Simulation summary

Task: estimate the r²SCAN shifted to the HSE06 gap result for Al₂O₃ [P-31c, No. 163].
Answer: direct absorption edge (α = 1 μm⁻¹) 7.84 eV, calculated E_onset − E_g 0.10 eV, direct absorption edge (α = 10 μm⁻¹) 8.40 eV, direct absorption coefficient at 589 nm 0.00 per μm and maximum theoretical PV efficiency for a 0.5-micrometer-thick absorber (direct absorption only) 0.0 %

Q: What does r²SCAN shifted to the HSE06 gap give for Ca2BN2H [Pnma]?
A: The direct absorption edge (α = 1 μm⁻¹) is 4.66 eV, the calculated E_onset − E_g is 0.43 eV, the direct absorption edge (α = 10 μm⁻¹) is 4.82 eV, the direct absorption coefficient at 589 nm is 0.00 per μm and the maximum theoretical PV efficiency for a 0.5-micrometer-thick absorber (direct absorption only) is 0.0 %.

Q: What does r²SCAN+rVV10 shifted to the HSE06 gap give for Cu₂I₄NaRb [I222, No. 23]?
A: The direct absorption edge (α = 1 μm⁻¹) is 4.09 eV, the calculated E_onset − E_g is 0.45 eV, the direct absorption edge (α = 10 μm⁻¹) is 4.14 eV, the direct absorption coefficient at 589 nm is 0.00 per μm and the maximum theoretical PV efficiency for a 0.5-micrometer-thick absorber (direct absorption only) is 0.0 %.

Task: estimate the r²SCAN shifted to the HSE06 gap result for Li4(OH)3I [P21/m].
Answer: direct absorption edge (α = 1 μm⁻¹) 5.62 eV, calculated E_onset − E_g 0.02 eV, direct absorption edge (α = 10 μm⁻¹) 6.14 eV, direct absorption coefficient at 589 nm 0.00 per μm and maximum theoretical PV efficiency for a 0.5-micrometer-thick absorber (direct absorption only) 0.0 %

Q: What does r²SCAN shifted to the HSE06 gap give for AlO₄Sb [Cmmm, No. 65]?
A: The direct absorption edge (α = 1 μm⁻¹) is 4.55 eV, the calculated E_onset − E_g is 0.73 eV, the direct absorption edge (α = 10 μm⁻¹) is 5.68 eV, the direct absorption coefficient at 589 nm is 0.00 per μm and the maximum theoretical PV efficiency for a 0.5-micrometer-thick absorber (direct absorption only) is 0.0 %.

Q: What does r²SCAN+rVV10 shifted to the HSE06 gap give for C₁₈H₃₂Cl₂N₁₂O₄Zn [P-1, No. 2]?
A: The direct absorption edge (α = 1 μm⁻¹) is 5.66 eV, the calculated E_onset − E_g is 0.15 eV, the direct absorption edge (α = 10 μm⁻¹) is 5.86 eV, the direct absorption coefficient at 589 nm is 0.00 per μm and the maximum theoretical PV efficiency for a 0.5-micrometer-thick absorber (direct absorption only) is 0.0 %.

Task: estimate the r²SCAN shifted to the HSE06 gap result for Cs₂Cu(SeO₄)₂·4H₂O [P2₁/c, No. 14].
Answer: direct absorption edge (α = 1 μm⁻¹) 4.81 eV, calculated E_onset − E_g 0.13 eV, direct absorption edge (α = 10 μm⁻¹) 6.25 eV, direct absorption coefficient at 589 nm 0.00 per μm and maximum theoretical PV efficiency for a 0.5-micrometer-thick absorber (direct absorption only) 0.0 %

Task: estimate the r²SCAN shifted to the HSE06 gap result for Nb₄O₁₅Sr₃Ti [Pc, No. 7].
Answer: direct absorption edge (α = 1 μm⁻¹) 4.37 eV, calculated E_onset − E_g 0.71 eV, direct absorption edge (α = 10 μm⁻¹) 4.72 eV, direct absorption coefficient at 589 nm 0.00 per μm and maximum theoretical PV efficiency for a 0.5-micrometer-thick absorber (direct absorption only) 0.0 %

Task: estimate the r²SCAN+rVV10 shifted to the HSE06 gap result for C6H16Cl2N2O3 [P21].
Answer: direct absorption edge (α = 1 μm⁻¹) 6.50 eV, calculated E_onset − E_g 0.08 eV, direct absorption edge (α = 10 μm⁻¹) 7.96 eV, direct absorption coefficient at 589 nm 0.00 per μm and maximum theoretical PV efficiency for a 0.5-micrometer-thick absorber (direct absorption only) 0.0 %

Q: What does r²SCAN+rVV10 shifted to the HSE06 gap give for CsLi2Ca2Br7 [I4/mmm]?
A: The direct absorption edge (α = 1 μm⁻¹) is 5.96 eV, the calculated E_onset − E_g is 0.16 eV, the direct absorption edge (α = 10 μm⁻¹) is 6.27 eV, the direct absorption coefficient at 589 nm is 0.00 per μm and the maximum theoretical PV efficiency for a 0.5-micrometer-thick absorber (direct absorption only) is 0.0 %.

Task: estimate the r²SCAN shifted to the HSE06 gap + SOC result for BaF₆Te [C2/m, No. 12].
Answer: direct absorption edge (α = 1 μm⁻¹) 5.22 eV, calculated E_onset − E_g 0.00 eV, direct absorption edge (α = 10 μm⁻¹) 5.29 eV, direct absorption coefficient at 589 nm 0.00 per μm and maximum theoretical PV efficiency for a 0.5-micrometer-thick absorber (direct absorption only) 0.0 %

Task: estimate the r²SCAN shifted to the HSE06 gap result for TlF3 [Pnma].
Answer: direct absorption edge (α = 1 μm⁻¹) 3.39 eV, calculated E_onset − E_g 0.08 eV, direct absorption edge (α = 10 μm⁻¹) 4.29 eV, direct absorption coefficient at 589 nm 0.00 per μm and maximum theoretical PV efficiency for a 0.5-micrometer-thick absorber (direct absorption only) 1.7 %

Task: estimate the r²SCAN shifted to the HSE06 gap result for Ba₃Bi₂O₈ [R-3m, No. 166].
Answer: direct absorption edge (α = 1 μm⁻¹) 2.98 eV, calculated E_onset − E_g 0.04 eV, direct absorption edge (α = 10 μm⁻¹) 3.55 eV, direct absorption coefficient at 589 nm 0.00 per μm and maximum theoretical PV efficiency for a 0.5-micrometer-thick absorber (direct absorption only) 4.9 %

Task: estimate the r²SCAN shifted to the HSE06 gap + SOC result for BaBe₂F₈Pb [C2/m, No. 12].
Answer: direct absorption edge (α = 1 μm⁻¹) 6.44 eV, calculated E_onset − E_g 0.00 eV, direct absorption edge (α = 10 μm⁻¹) 6.44 eV, direct absorption coefficient at 589 nm 0.00 per μm and maximum theoretical PV efficiency for a 0.5-micrometer-thick absorber (direct absorption only) 0.0 %

Q: What does r²SCAN+rVV10 shifted to the HSE06 gap give for C11H9NO4 [P21]?
A: The direct absorption edge (α = 1 μm⁻¹) is 4.09 eV, the calculated E_onset − E_g is 0.03 eV, the direct absorption edge (α = 10 μm⁻¹) is 4.37 eV, the direct absorption coefficient at 589 nm is 0.00 per μm and the maximum theoretical PV efficiency for a 0.5-micrometer-thick absorber (direct absorption only) is 0.0 %.

Q: What does r²SCAN+rVV10 shifted to the HSE06 gap give for CaBr₂·6H₂O [P321, No. 150]?
A: The direct absorption edge (α = 1 μm⁻¹) is 5.46 eV, the calculated E_onset − E_g is 0.10 eV, the direct absorption edge (α = 10 μm⁻¹) is 6.56 eV, the direct absorption coefficient at 589 nm is 0.00 per μm and the maximum theoretical PV efficiency for a 0.5-micrometer-thick absorber (direct absorption only) is 0.0 %.